Simulation summary

r²SCAN+D3(BJ)-ATM gives Br2 Cl4 Cs2 Te1 (#139) a mean atomic volume of 33.4 Å^3/atom.

r²SCAN predicts that CdPt5Sb (P4/mmm) has a mean atomic volume of 17.4 Å^3/atom.